Calculated properties

formula, symmetry, case, functional, remark, energy of formation [eV per atom]
NbSiAs, P4/nmm, -, DFT-r2SCAN, doubtful: it includes the strain energy of another functional's geometry, -0.6
Ga2BAs3, P3m1, -, DFT-PBEsol, doubtful: it includes the strain energy of another functional's geometry, 0.0
ZrHfN2O, Cm, -, MACE-MPA-0+D3(BJ) (machine-learned potential), -, -2.3
InSc2N3, Immm, -, DFT-PBE, doubtful: it includes the strain energy of another functional's geometry, -1.1
TiMoC, P3m1, -, DFT-PBEsol, -, -0.5
AuScSSe, P3m1, -, vdW-DF-cx, doubtful: it includes the strain energy of another functional's geometry, -1.0
Cd3Zn3Se3TeS2, Cm, -, DFT-PBEsol, -, -0.6
La2BiO2, I4/mmm, -, DFT-PBE, -, -2.7
Rb5H4Cl, I4/mmm, -, DFT-r2SCAN, doubtful: it includes the strain energy of another functional's geometry, -0.6
TaTiSi2, Immm, -, DFT-PBE, -, -0.4
Al2NP, P3m1, -, PBE+D3(BJ), doubtful: it includes the strain energy of another functional's geometry, -0.8
Zn3MgSi4N8, P1, -, DFT-PBE, -, -0.9
Al3ScO6, Cm, -, MACE-MPA-0 (machine-learned potential), -, -3.2
ZrPbBr6, P312, "2D sheet, number of layers: 1", rev-vdW-DF2, -, -1.4
Ga2AlInP4, Pm, -, MACE-MPA-0 (machine-learned potential), -, -0.4
Al3Ni3Zr2Hf, Amm2, -, DFT-PBE, -, -0.6